{"formula": "NH-precovered Rh(111) (3.8 NH per nm²) with adsorbed Rh(CH2CHCH2)3", "case": "surface cell area 1.57 nm²", "xc": "rev-vdW-DF2", "r(C–H) within the adsorbate [Å]": 1.27}